Calculated properties

bare Mo(110) versus amorphous Si₃N₄ with surface densities of 4.3 nm⁻² NH₂ and 4.3 nm⁻² NH, initial uptake of Mo(CO)6 after the inhibitor bis(dimethylamino)dimethylsilane (100 Pa; a full layer wherever it stays), precursor at 10 Pa by transition-state theory on optB88-vdW//r²SCAN+rVV10 (no better than guessing on published processes) (remark: r2SCAN+rVV10 missed its lab check on sticking probabilities; first steps on ideal surfaces, not a film's selectivity; one patch of a glass that a learned potential made; the slab has a lower form; this approach missed its lab check on selectivity; uptake on Mo(110) is rough) → log10 of the ratio of the uptake rate on Mo(110) to that on Si₃N₄ at 150 °C 2.0, log10 of the ratio of the uptake rate on Mo(110) to that on Si₃N₄ at 250 °C 1.4, log10 of the ratio of the uptake rate on Mo(110) to that on Si₃N₄ at 350 °C 0.9